a-GaZnO (Ga:Zn = 1:5), Zn atom (bonded to 3 O; to 4 O without the defect; 2.42 Å from the defect) at an O vacancy holding one H (charge +1; as H on metal; the missing O was bonded to 1 Ga and 2 Zn; nearest metals Ga at 1.8 Å, Zn at 1.9 Å, Zn at 2.4 Å, Zn at 3.3 Å and Zn at 3.6 Å) by r2SCAN (remark: such values missed their lab check; a learned potential made the glass) → ⁶⁷Zn quadrupolar coupling constant C_Q -58.7 MHz, EFG tensor asymmetry 0.26
amorphous InGaZnO_x (In/Ga/Zn molar ratio 2/1/3), Zn atom (bonded to 4 O; 2.51 Å from the defect) at interstitial H (charge -1; as H on metal; nearest metals In at 1.8 Å, Ga at 1.9 Å, Zn at 2.5 Å, Zn at 3.2 Å and In at 3.3 Å) by r2SCAN (remark: such values missed their lab check; a learned potential made the glass; usually not the lowest form at this charge; includes a lasting rearrangement of the glass) → ⁶⁷Zn quadrupolar coupling constant C_Q 22.4 MHz, EFG tensor asymmetry 0.63
a-InZnO (In:Zn = 1:2), Zn atom (bonded to 5 O; to 4 O without the defect; 3.57 Å from the defect) at an O vacancy (charge 0; the missing O was bonded to 1 In and 2 Zn; nearest metals Zn at 1.6 Å, Zn at 1.6 Å, In at 1.9 Å, Zn at 3.3 Å and Zn at 3.4 Å) by r2SCAN (remark: such values missed their lab check; a learned potential made the glass) → ⁶⁷Zn quadrupolar coupling constant C_Q -21.9 MHz, EFG tensor asymmetry 0.71
a-GaZnO (Ga:Zn = 1:2), Zn atom (bonded to 4 O at 1.96 to 2.00 Å), defect-free, quenched sample 6 by HSE06 on r²SCAN geometries (remark: such values missed their lab check; a learned potential made the glass) → ⁶⁷Zn quadrupolar coupling constant C_Q -11.1 MHz